{"compound": "Ce4MgTi3O12", "space_group": "P-1", "method": "hybrid DFT (HSE06)", "calculated Eg (direct) [eV]": 1.54}
{"compound": "(NH4)2Fe(C2O4)Cl3·2H2O", "space_group": "P21/m", "method": "r2SCAN+U+rVV10", "calculated Eg (direct) [eV]": 2.55}
{"compound": "MnAsO4", "space_group": "Pnma", "method": "r2SCAN+U", "calculated Eg (direct) [eV]": 1.53}
{"compound": "K3PuBr7", "space_group": "Cm", "method": "r2SCAN+rVV10", "calculated Eg (direct) [eV]": 0.43, "bandgap calculated with spin–orbit coupling (SOC) [eV]": 0.46}